First-principles data

We ran PBEsol on Ge2Os2Y in I4/mmm and found that its volume is 17.4 Å³/atom.

When ISbW in P6_3mc is calculated with r2SCAN+rVV10, the volume is 25.4 Å³/atom.